## wurtzite AlN, S_N-Mg_Al pair
DFT (r2SCAN) results
lowest obtained energy ΔE_min at 3.08 Å defect spacing and charge 0, measured from the closest-pair configuration: 0.05 eV
lowest obtained energy ΔE_min at 3.64 Å defect spacing and charge 0, measured from the closest-pair configuration: 0.24 eV
lowest obtained energy ΔE_min at 4.37 Å defect spacing and charge 0, measured from the closest-pair configuration: 0.33 eV